Computed values

| Formula | Symmetry | Theory | Reflectance at 450 nm [%] | Reflectance at 550 nm [%] | Reflectance at 633 nm [%] | Reflectance at 650 nm [%] |
|---|---|---|---|---|---|---|
| Ti₅Rh₄Ga | P4/mmm, #123 | DFT-r2SCAN | 46 | 45 | 49 | 49 |
| BaMgRu₂Ge₂ | P4mm, #99 | DFT-r2SCAN | 40 | 42 | 41 | 40 |
| Ca2Pd15Ag2 | R-3m | DFT-r2SCAN | 53 | 60 | 64 | 64 |
| SrRh₄Bi₁₂ | Im-3, #204 | r2SCAN+rVV10 | 59 | 61 | 62 | 61 |
| Hf₂RhGa₂ | C2/m, #12 | DFT-r2SCAN | 46 | 51 | 56 | 57 |
| ZnAl5 | Amm2 | DFT-r2SCAN | 94 | 94 | 93 | 93 |
| MnPtZn₂ | I4/mmm, #139 | DFT-r2SCAN | 62 | 59 | 56 | 56 |
| Hf₃Mn₂Ga | P4/mmm, #123 | DFT-r2SCAN | 56 | 54 | 54 | 54 |
| Heusler Pd2MnAl | Fm-3m | DFT-r2SCAN | 40 | 47 | 58 | 62 |
| Ca₃Pt₄Zn₇ | C2/m, #12 | DFT-r2SCAN | 55 | 66 | 72 | 72 |
| Ca₆BiO₈ | Fm-3m, #225 | DFT-r2SCAN | 14 | 11 | 10 | 10 |
| Pd₅Pt₂Zn₄ | C2/m, #12 | DFT-r2SCAN | 54 | 59 | 62 | 62 |
| CaPt₃Ga₄ | P4/mmm, #123 | DFT-r2SCAN | 48 | 66 | 75 | 77 |
| LaHfPt | P4/nmm, #129 | DFT-r2SCAN | 47 | 50 | 52 | 52 |
| La₃Rh₂In₄ | P-6, #174 | DFT-r2SCAN | 50 | 56 | 55 | 54 |
| Sr₄Mg₃Ag | P4/mmm, #123 | DFT-r2SCAN | 60 | 54 | 45 | 44 |
| Pd₅CdSe | P4/mmm, #123 | DFT-r2SCAN | 56 | 58 | 62 | 64 |
| ScNi₂Al | P6₃/mmc, #194 | DFT-r2SCAN | 45 | 45 | 47 | 48 |
| Ba2Cu3Au | Fmmm | DFT-r2SCAN | 48 | 46 | 51 | 52 |
| Y3Rh3Ga | Cmcm | DFT-r2SCAN | 48 | 47 | 55 | 55 |
| IrZn₃ | Pmmn, #59 | DFT-r2SCAN | 53 | 58 | 58 | 57 |
| ErCuSn | P6₃/mmc, #194 | DFT-r2SCAN | 35 | 48 | 62 | 63 |
| Pd₄In₃Ga₄ | Immm, #71 | DFT-r2SCAN | 62 | 61 | 65 | 67 |
| Ca₃Pd₅Al₂ | P4/mbm, #127 | DFT-r2SCAN | 51 | 70 | 72 | 73 |
| HfRhIrCu | Pmmm, #47 | DFT-r2SCAN | 56 | 56 | 57 | 56 |
| La₂Cu₃ | Cmce, #64 | DFT-r2SCAN | 51 | 63 | 66 | 67 |
| Ca₅La | P4/mmm, #123 | DFT-r2SCAN | 59 | 68 | 72 | 72 |
| Pd₄AuHgAs | P4/mmm, #123 | DFT-r2SCAN | 54 | 58 | 61 | 61 |
| TaIr | P2₁/m, #11 | DFT-r2SCAN | 50 | 51 | 52 | 53 |
| AuSbTeO₆ | P-31c, #163 | DFT-r2SCAN | 10 | 14 | 14 | 14 |
| La₂Ir₂In₃ | C2/m, #12 | DFT-r2SCAN | 49 | 49 | 49 | 50 |
| Y₂Pt₆CuB | R-3m, #166 | DFT-r2SCAN | 52 | 59 | 55 | 55 |